Simulation summary

[PBEsol on rescaled r2SCAN geometries] Ti₂AlN (P6₃/mmc, #194), interstitial C (Cᵢ), C pushes one N aside and takes its lattice position, CH₄/H₂ atmosphere at 1 bar of each gas, barring compound formation (remark: not checked against measurements; the lowest interstitial has a host atom off its site, which may take a high barrier to reach; in the undisturbed crystal it would dissolve less, bind to vacancies more strongly and perhaps move faster; beyond the dilute limit, so only a formal value): log₁₀ ceq (dissolved C atoms per host atom, T = 800 °C) = -1.8
[DFT-r2SCAN] V₂N (P-31m, #162), interstitial C (Cᵢ), p(CH₄) = p(H₂) = 1 bar, assuming no compound formation (remark: not checked against measurements; the lowest interstitial has a host atom off its site, which may take a high barrier to reach; in the undisturbed crystal it would dissolve less, bind to vacancies more strongly and perhaps move faster): log₁₀ ceq (dissolved C atoms per host atom, T = 100 °C) = -6.7